Compound	Symmetry	Case	Functional	Remark	net magnetization [μB/atom]
γ′-Fe4C	Pm-3m	-	PBE	-	1.62
FeCoNi	I4mm	(100) surface, 4.9 Å film	PBEsol	-	1.68
CoAl6	-	(100) film, about 9 Å thick ({310} on the underlying cubic axes), with Fe for the outermost Al	PBE	-	0.19
MnTe	P6₃/mmc	(112̄0) slab, 8.4 Å film	PBE	not the ground state	2.10
CsErS₄	P4/nbm	-	PBEsol	not the ground state	0.46
Fe₂Si	I4/mmm	(001) slab, 8.8 Å film	WC	-	1.01
HfCoNiSi₂	I4̄m2	-	LDA	-	0.00
HoBi	Fm3̄m	-	PBEsol	-	1.85
CrTiHfN₃	Imm2	(010) slab, 8.6 Å film	r2SCAN+rVV10	-	0.40
Pd₂Ni₃	-	(100) film, about 7 Å thick ({211} on the underlying cubic axes), with Pt for the outermost Pd	PBE	-	0.59
CdMnTe₂	R3m	(112̄0) slab, 6.9 Å film	PBE	not the ground state	1.25
CoRu	P4/mmm	(110) slab, 3.6 Å film	PBEsol	doubtful	0.61
MnFeB₈	P2/m	(110) slab, 7.5 Å film	PBE	-	0.04
CrNbO₄	I4̄m2	(100) slab, 3.9 Å film	AM05	-	0.50
YMnAl	P4/nmm	(100) surface, 6.3 Å film	LDA	-	0.72
Co₂Ag	I4/mmm	(110) slab, 7.5 Å film	PBEsol	-	1.14
TiCoGe	P6̄2m	-	PW91	-	0.06
VSSe	-	sheet	RPBE	doubtful	0.25
KCrSb2S7	C2	-	PBEsol	-	0.27
CoNiAl2	P4/mmm	(110) surface, 8.2 Å film	LDA	-	0.03
FeCoPtNi	P4mm	(110) surface, 5.5 Å film	LDA	doubtful	1.42
L12 TiCo₃	Pm3̄m	(111) slab, 4.1 Å film	PBE	doubtful	0.72
TiWNi₂	P4/mmm	(110) slab, 7.5 Å film	r2SCAN+rVV10	-	0.19
ilmenite NiTiO₃	-	(0001) slab, 18.1 Å film	r2SCAN	not the ground state	0.40
antifluorite K2ReCl6	Fm-3m	-	HSE06	not the ground state	0.33
CdCl2-type CoCl2	R-3m	sheet, 3 layers	MS2	-	1.00
CrNi₃	P6̄m2	(112̄0) slab, 7.4 Å film	PBEsol	doubtful	0.38
FeMoSi₂	P2₁	-	vdW-DF-C09	-	0.07
CoAg	R3̄m	-	PBEsol	-	0.85
FeNiB2	Amm2	(010) surface, 7.1 Å film	PBEsol	-	0.30
Ni₂Cu₃	C2/m	(001) slab, 10.6 Å film	PBEsol	-	0.09
Fe₂Co	Fmmm	(010) slab, 6.0 Å film	PBEsol	-	2.35